Computed values

Calculations on Au₂Se₃TeY₆ in No. 12 with r²SCAN+rVV10 yield a plasma energy of 2.70 eV, a √⟨v_F²⟩ of 4.29 ×10⁵ m/s, an interconnect figure of merit ρλ of 30.7 ×10⁻¹⁶ Ω m², a minimum plasma frequency of 2.31 eV, a maximum plasma frequency of 3.06 eV and a ρ × λ (best axis) of 24.8 ×10⁻¹⁶ Ω m².

With r²SCAN, we obtain for MgRuSn in P4/nmm a plasma energy of 2.54 eV, a √⟨v_F²⟩ of 3.39 ×10⁵ m/s, an interconnect figure of merit ρλ of 28.4 ×10⁻¹⁶ Ω m², a minimum plasma frequency of 1.29 eV, a maximum plasma frequency of 2.98 eV and a ρ × λ (best axis) of 21.6 ×10⁻¹⁶ Ω m².

With r²SCAN, we obtain for FeRh₂Si in No. 123 a plasma energy of 5.75 eV, a √⟨v_F²⟩ of 6.20 ×10⁵ m/s, an interconnect figure of merit ρλ of 10.6 ×10⁻¹⁶ Ω m², a minimum plasma frequency of 5.39 eV, a maximum plasma frequency of 6.40 eV and a ρ × λ (best axis) of 9.28 ×10⁻¹⁶ Ω m².

With r²SCAN, we obtain for Ga₂IrSn in No. 63 a plasma energy of 4.29 eV, a √⟨v_F²⟩ of 6.57 ×10⁵ m/s, an interconnect figure of merit ρλ of 18.5 ×10⁻¹⁶ Ω m², a minimum plasma frequency of 3.70 eV, a maximum plasma frequency of 5.22 eV and a ρ × λ (best axis) of 13.4 ×10⁻¹⁶ Ω m².

With r²SCAN, we obtain for NS₄Sc₅ in No. 87 a plasma energy of 4.15 eV, a √⟨v_F²⟩ of 4.74 ×10⁵ m/s, an interconnect figure of merit ρλ of 14.8 ×10⁻¹⁶ Ω m², a minimum plasma frequency of 3.58 eV, a maximum plasma frequency of 5.10 eV and a ρ × λ (best axis) of 11.6 ×10⁻¹⁶ Ω m².

Calculations on ZrFe5Ga7 in Imm2 with r²SCAN yield a plasma energy of 3.27 eV, a √⟨v_F²⟩ of 3.63 ×10⁵ m/s, an interconnect figure of merit ρλ of 19.7 ×10⁻¹⁶ Ω m², a minimum plasma frequency of 3.08 eV, a maximum plasma frequency of 3.48 eV and a ρ × λ (best axis) of 17.8 ×10⁻¹⁶ Ω m².

Calculations on Ag₁₃Al₃ in No. 38 with r²SCAN yield a plasma energy of 6.59 eV, a √⟨v_F²⟩ of 10.3 ×10⁵ m/s, an interconnect figure of merit ρλ of 12.3 ×10⁻¹⁶ Ω m², a minimum plasma frequency of 6.05 eV, a maximum plasma frequency of 7.31 eV and a ρ × λ (best axis) of 10.5 ×10⁻¹⁶ Ω m².

Calculations on Fe₅Pd₂Rh₂ in No. 12 with r²SCAN yield a plasma energy of 5.49 eV, a √⟨v_F²⟩ of 4.65 ×10⁵ m/s, an interconnect figure of merit ρλ of 9.87 ×10⁻¹⁶ Ω m², a minimum plasma frequency of 5.11 eV, a maximum plasma frequency of 6.08 eV and a ρ × λ (best axis) of 7.48 ×10⁻¹⁶ Ω m².

Calculations on AlCa₂CuIr in No. 44 with r²SCAN yield a plasma energy of 4.34 eV, a √⟨v_F²⟩ of 5.90 ×10⁵ m/s, an interconnect figure of merit ρλ of 16.5 ×10⁻¹⁶ Ω m², a minimum plasma frequency of 2.91 eV, a maximum plasma frequency of 5.98 eV and a ρ × λ (best axis) of 9.85 ×10⁻¹⁶ Ω m².

With r²SCAN+rVV10, we obtain for La₃P₂Se in No. 71 a plasma energy of 3.68 eV, a √⟨v_F²⟩ of 6.96 ×10⁵ m/s, an interconnect figure of merit ρλ of 25.6 ×10⁻¹⁶ Ω m², a minimum plasma frequency of 3.45 eV, a maximum plasma frequency of 3.84 eV and a ρ × λ (best axis) of 23.9 ×10⁻¹⁶ Ω m².

Calculations on Ni₃Rh₈ in No. 12 with r²SCAN yield a plasma energy of 3.25 eV, a √⟨v_F²⟩ of 2.07 ×10⁵ m/s, an interconnect figure of merit ρλ of 10.6 ×10⁻¹⁶ Ω m², a minimum plasma frequency of 3.14 eV, a maximum plasma frequency of 3.33 eV and a ρ × λ (best axis) of 10.2 ×10⁻¹⁶ Ω m².

With r²SCAN, we obtain for GaMnTa in No. 74 a plasma energy of 1.97 eV, a √⟨v_F²⟩ of 2.69 ×10⁵ m/s, an interconnect figure of merit ρλ of 36.9 ×10⁻¹⁶ Ω m², a minimum plasma frequency of 1.58 eV, a maximum plasma frequency of 2.55 eV and a ρ × λ (best axis) of 22.4 ×10⁻¹⁶ Ω m².

Calculations on In₈IrLa₂ in No. 123 with r²SCAN yield a plasma energy of 4.47 eV, a √⟨v_F²⟩ of 7.18 ×10⁵ m/s, an interconnect figure of merit ρλ of 18.6 ×10⁻¹⁶ Ω m², a minimum plasma frequency of 3.09 eV, a maximum plasma frequency of 5.02 eV and a ρ × λ (best axis) of 15.0 ×10⁻¹⁶ Ω m².

Calculations on ScZrCS in P-6m2 with r²SCAN yield a plasma energy of 3.45 eV, a √⟨v_F²⟩ of 3.83 ×10⁵ m/s, an interconnect figure of merit ρλ of 16.5 ×10⁻¹⁶ Ω m², a minimum plasma frequency of 1.32 eV, a maximum plasma frequency of 4.12 eV and a ρ × λ (best axis) of 11.8 ×10⁻¹⁶ Ω m².

With r²SCAN, we obtain for Cu6ZnAl2 in C2/c a plasma energy of 7.33 eV, a √⟨v_F²⟩ of 10.6 ×10⁵ m/s, an interconnect figure of merit ρλ of 9.98 ×10⁻¹⁶ Ω m², a minimum plasma frequency of 6.97 eV, a maximum plasma frequency of 7.52 eV and a ρ × λ (best axis) of 9.36 ×10⁻¹⁶ Ω m².

Calculations on Ge₂La₄Sn₅ in No. 10 with r²SCAN yield a plasma energy of 3.10 eV, a √⟨v_F²⟩ of 5.30 ×10⁵ m/s, an interconnect figure of merit ρλ of 28.9 ×10⁻¹⁶ Ω m², a minimum plasma frequency of 2.55 eV, a maximum plasma frequency of 3.96 eV and a ρ × λ (best axis) of 19.5 ×10⁻¹⁶ Ω m².

Calculations on Cl₆CoTl₃ in No. 36 with r²SCAN+U+rVV10 yield a plasma energy of 0.75 eV, a √⟨v_F²⟩ of 1.21 ×10⁵ m/s, an interconnect figure of merit ρλ of 121 ×10⁻¹⁶ Ω m², a minimum plasma frequency of 0.59 eV, a maximum plasma frequency of 0.99 eV and a ρ × λ (best axis) of 71.5 ×10⁻¹⁶ Ω m².

With r²SCAN, we obtain for Rh₄YZn₃ in No. 123 a plasma energy of 4.80 eV, a √⟨v_F²⟩ of 5.40 ×10⁵ m/s, an interconnect figure of merit ρλ of 11.8 ×10⁻¹⁶ Ω m², a minimum plasma frequency of 4.57 eV, a maximum plasma frequency of 4.91 eV and a ρ × λ (best axis) of 11.6 ×10⁻¹⁶ Ω m².

Calculations on Rh₂ScZr₂ in No. 63 with r²SCAN yield a plasma energy of 3.82 eV, a √⟨v_F²⟩ of 4.26 ×10⁵ m/s, an interconnect figure of merit ρλ of 15.8 ×10⁻¹⁶ Ω m², a minimum plasma frequency of 1.73 eV, a maximum plasma frequency of 5.12 eV and a ρ × λ (best axis) of 8.76 ×10⁻¹⁶ Ω m².

Calculations on NaIr3B2 in P6/mmm with r²SCAN yield a plasma energy of 5.35 eV, a √⟨v_F²⟩ of 6.15 ×10⁵ m/s, an interconnect figure of merit ρλ of 12.6 ×10⁻¹⁶ Ω m², a minimum plasma frequency of 4.73 eV, a maximum plasma frequency of 6.41 eV and a ρ × λ (best axis) of 8.62 ×10⁻¹⁶ Ω m².

Calculations on BaGa₂Ir₂ in No. 70 with r²SCAN yield a plasma energy of 0.85 eV, a √⟨v_F²⟩ of 3.65 ×10⁵ m/s, an interconnect figure of merit ρλ of 276 ×10⁻¹⁶ Ω m², a minimum plasma frequency of 0.56 eV, a maximum plasma frequency of 1.12 eV and a ρ × λ (best axis) of 175 ×10⁻¹⁶ Ω m².

With r²SCAN, we obtain for Sc2Ni21B6 in Fm-3m a plasma energy of 2.87 eV, a √⟨v_F²⟩ of 2.61 ×10⁵ m/s, an interconnect figure of merit ρλ of 18.4 ×10⁻¹⁶ Ω m² and a current spin polarization of 24 %.

Calculations on Ir₂PtY₃Zn₃ in No. 189 with r²SCAN yield a plasma energy of 3.61 eV, a √⟨v_F²⟩ of 4.06 ×10⁵ m/s, an interconnect figure of merit ρλ of 16.9 ×10⁻¹⁶ Ω m², a minimum plasma frequency of 3.28 eV, a maximum plasma frequency of 4.19 eV and a ρ × λ (best axis) of 12.0 ×10⁻¹⁶ Ω m².

Calculations on Ir₂SrTaZr in No. 119 with r²SCAN yield a plasma energy of 3.11 eV, a √⟨v_F²⟩ of 3.82 ×10⁵ m/s, an interconnect figure of merit ρλ of 20.4 ×10⁻¹⁶ Ω m², a minimum plasma frequency of 3.05 eV, a maximum plasma frequency of 3.24 eV and a ρ × λ (best axis) of 16.8 ×10⁻¹⁶ Ω m².